DFT results

crystal  space group  system  functional  remark  result
WTa5(010) surface  Cmmm  t_film = 6.9 Å  BEEF-vdW  -  density of states within about 0.2 eV of the Fermi level 1.249 states/eV per atom
Na2CsF3(010) surface  Immm  t_film = 6.9 Å  r2SCAN  -  calculated smallest direct gap 5.636 eV
AlY2Mg  P4/mmm  tin-on-aluminum substitution, 1/8 substitution  HSE03  -  density of states within about 0.4 eV of the Fermi level 0.572 states/eV per atom
β-FeB(001) surface  -  t_film = 4.0 Å  PBEsol  -  density of states within about 0.2 eV of the Fermi level 0.401 states/eV per atom; spin polarisation near the Fermi level -33.87 %; largest spin moment on one atom 2.297 μB
BaSc4Al5  P4/mmm  Sn substituting for Al (site 3 of 3), 1 in 20  SevenNet-0 (machine-learned potential)  -  substitution energy -0.4 eV
K4AuCuAsP  Cm  -  vdW-DF-C09  -  volume 26 Å³ per atom
AlCu4Ca2Ge3  P-4m2  neutral vacancy on the germanium sublattice (5-fold site), 30-atom simulation cell  HSE06  -  density of states within about 0.4 eV of the Fermi level 0.325 states/eV per atom
In2AlB3P3Sb3  P31m  -  PBEsol  -  formation energy 0.1 eV per atom
D019 Ir3W  -  rhodium-on-tungsten substitution, 1/6 substitution  r2SCAN  -  density of states within about 0.4 eV of the Fermi level 0.686 states/eV per atom
Tl2ZnSiTe4  I-42m  -  r2SCAN+SOC  -  hole mass (harmonic mean over directions) 0.523 m_e
Ta4AlS8  F-43m  -  LDA  -  density of states within about 0.4 eV of the Fermi level 0.414 states/eV per atom
Al5Ni4Ti(110) surface  P4/mmm  t_film = 8.1 Å  LDA  doubtful: it includes the strain energy of another functional's geometry  surface energy 2.0 J/m²
KGaPo2  I4/mcm  (101) surface, 5.5 Å film  HISS  -  calculated band gap 2.3 eV
MoNbN  P3m1  tin-on-niobium substitution, 1/9 substitution  r2SCAN  -  lattice constant a 3.093 Å; lattice constant c 4.751 Å; mean distance from the doped site to its 3 nearest neighbours 2.451 Å; change in volume per atom 1.205 %
γ-CuTi-type AgTi  -  indium-on-silver substitution, 1/16 substitution  vdW-DF2  -  substitution energy 0.2 eV
Al6Ru5  C2/m  neutral vacancy on the ruthenium sublattice (site 3 of 3), 33-atom cell, Al-rich growth conditions  HSE06  doubtful: it includes the strain energy of another functional's geometry  formation energy 0.2 eV
Ga4Pt2Pd2La3  Immm  -  PBEsol  -  formation energy -0.9 eV per atom
BiBaS2F(100) surface  P4/nmm  t_film = 6.3 Å  HISS+SOC  -  electron affinity 4.3 eV
FeMn3B2C2  Pm  -  r2SCAN  -  volume 9 Å³ per atom
PtNiO4  P2/m  -  BEEF-vdW  -  volume 12 Å³ per atom
ReB2-type WB2  P63/mmc  (10-10) surface, 5.0 Å film  PBEsol  -  density of states within about 0.2 eV of the Fermi level 0.471 states/eV per atom
Zn4Ag8Sc  C2/m  -  PBEsol  -  density of states within about 0.4 eV of the Fermi level 0.435 states/eV per atom
CuBaSi(100) surface  P4/nmm  t_film = 8.3 Å  PBEsol  -  work function 2.9 eV
HfSnPt2Se8  C2/m  -  HSE06  -  density of states within about 0.4 eV of the Fermi level 0.127 states/eV per atom
KBiSSe  Cm  -  LDA  -  calculated band gap 1.2 eV
ordered Ba0.5Sr0.5GeN2  I-4  -  SCAN  doubtful: it includes the strain energy of another functional's geometry  formation energy -0.6 eV per atom
MnHf  Fd-3m  tantalum-on-hafnium substitution, 1/12 substitution  PBEsol  -  substitution energy 0.2 eV
VTi4Ge3(100) surface  I4/mcm  t_film = 9.9 Å  r2SCAN  -  surface energy 2.2 J/m²
Al8PtNi3Ru4  I4/mmm  -  r2SCAN-L  -  density of states within about 0.4 eV of the Fermi level 0.251 states/eV per atom
SnGe2  I41/amd  (001) surface, 9.0 Å film, hydrogen-capped  LDA  -  ionization energy 4.4 eV
InGa3PAs3  R3m  (11-20) surface, 6.1 Å film  PBEsol  -  ionization energy 5.1 eV
Ag3AuZn  Cm  -  WC  -  calculated band gap 0.0 eV